Calculated properties

A freestanding sheet of HfSeTe [P3m1, no. 156] (1 layer) was studied in PBE+D3(BJ), where its DOS near E$_{F}$ (about ±0.2 eV) equals 0.226 states/eV per atom.

rock-salt ZrN [Fm-3m] was studied in WC, where its DOS near E$_{F}$ (about ±0.2 eV) equals 0.317 states/eV per atom and its mean Fermi speed equals 10.69 10⁵ m/s.

Within DFT (PBEsol), a (10-11) surface slab of Li$_{3}$Al$_{2}$ (about 11 Å thick ({411} on the underlying cubic axes)) is found to have a DOS near E$_{F}$ (about ±0.2 eV) of 0.303 states/eV per atom.

a (110)-oriented CoNiCu surface [I4mm, no. 107] (8.7 Å film) was studied in r2SCAN meta-GGA, where its DOS near E$_{F}$ (about ±0.2 eV) equals 0.795 states/eV per atom, its spin polarization near the Fermi level equals -66.94 % and its maximum local spin moment equals 2.067 μB.

The (111) surface of CrAu3 [Pm-3m] (9.3 Å film) was studied in DFT-LDA (remark: doubtful), where its DOS near E$_{F}$ (about ±0.2 eV) equals 0.707 states/eV per atom.

Within DFT (PBEsol), CoAuInBi [Pmn21] is found to have a DOS near E$_{F}$ (about ±0.2 eV) of 0.593 states/eV per atom.

A (10-10) surface slab of CaLi$_{2}$ (about 11 Å thick) was studied in DFT (PBEsol), where its DOS near E$_{F}$ (about ±0.2 eV) equals 0.768 states/eV per atom.

Within DFT (PBEsol), a (110)-oriented NiCuAl$_{2}$ surface [P4/mmm, no. 123] (4.1 Å film) is found to have a DOS near E$_{F}$ (about ±0.2 eV) of 0.368 states/eV per atom.

Within DFT (PBEsol), a (111)-oriented Fe surface [Fm-3m, no. 225] (15.7 Å film) (remark: doubtful) is found to have a DOS near E$_{F}$ (about ±0.2 eV) of 1.806 states/eV per atom.

Within WC, a (10-10) film of Ti (about 13 Å thick, with Nb for the outermost Ti) is found to have a DOS near E$_{F}$ (about ±0.2 eV) of 1.380 states/eV per atom.

a (111)-oriented YB$_{6}$ surface [Pm-3m, no. 221] (7.1 Å film) was studied in r2SCAN meta-GGA (remark: doubtful), where its DOS near E$_{F}$ (about ±0.2 eV) equals 0.080 states/eV per atom.

Within DFT (PBE), NbW$_{2}$ [I4/mmm, no. 139] is found to have a DOS near E$_{F}$ (about ±0.2 eV) of 0.395 states/eV per atom and a mean Fermi speed of 7.975 10⁵ m/s.

TiMoC [P3m1, no. 156] was studied in DFT (PBE), where its DOS near E$_{F}$ (about ±0.2 eV) equals 0.623 states/eV per atom and its mean Fermi speed equals 2.090 10⁵ m/s.

Within DFT-LDA, a (10-10)-oriented HfTiN$_{2}$ surface [P-3m1, no. 164] (5.3 Å film) is found to have a DOS near E$_{F}$ (about ±0.2 eV) of 0.299 states/eV per atom.

Within DFT-LDA, Mo2ReS5Se [#8] is found to have a DOS near E$_{F}$ (about ±0.2 eV) of 0.471 states/eV per atom.

The (11-20) surface of HfNbC2 [P-6m2] (6.4 Å film) was studied in DFT (PBE), where its DOS near E$_{F}$ (about ±0.2 eV) equals 0.618 states/eV per atom.

AlB2-type HfB$_{2}$ [P6/mmm, no. 191] was studied in r2SCAN meta-GGA, where its DOS near E$_{F}$ (about ±0.2 eV) equals 0.097 states/eV per atom.

Within DFT (PBEsol), a (100) surface slab of MnAlGe (about 8 Å thick, with Hf for the outermost Mn) is found to have a DOS near E$_{F}$ (about ±0.2 eV) of 0.517 states/eV per atom, a spin polarization near the Fermi level of -11.92 % and a maximum local spin moment of 2.116 μB.

a (001)-oriented MnNbSi$_{2}$ surface [P2$_{1}$, no. 4] (14.3 Å film) was studied in r2SCAN meta-GGA, where its DOS near E$_{F}$ (about ±0.2 eV) equals 0.507 states/eV per atom, its spin polarization near the Fermi level equals 1.59 % and its maximum local spin moment equals 2.320 μB.

a (010)-oriented HfVSi$_{4}$ surface [Amm2, no. 38] (5.4 Å film) was studied in WC, where its DOS near E$_{F}$ (about ±0.2 eV) equals 0.740 states/eV per atom.

Within DFT (PBE), a (010) surface slab of RhSi (about 9 Å thick, with Ni for the outermost Rh) is found to have a DOS near E$_{F}$ (about ±0.2 eV) of 0.335 states/eV per atom.

Within DFT-LDA, a (11-20)-oriented VNiF surface [R3m, no. 160] (5.2 Å film) is found to have a DOS near E$_{F}$ (about ±0.2 eV) of 0.859 states/eV per atom.

Within DFT (PBEsol), a (11-20)-oriented NiMoP$_{2}$ surface [P6$_{3}$/mmc, no. 194] (8.3 Å film) is found to have a DOS near E$_{F}$ (about ±0.2 eV) of 0.566 states/eV per atom.

Within DFT (PBE), a sheet of AgCdSb3 [I4mm] (2 layers) is found to have a DOS near E$_{F}$ (about ±0.2 eV) of 0.461 states/eV per atom.